{"formula": "Eu₃HgO", "sg": "Pm-3m, no. 221", "xc": "r²SCAN+rVV10", "Bader volume averaged over Eu sites [Å3]": 22.1, "Bader volume averaged over Hg sites [Å3]": 42.9, "Bader volume averaged over O sites [Å3]": 13.3}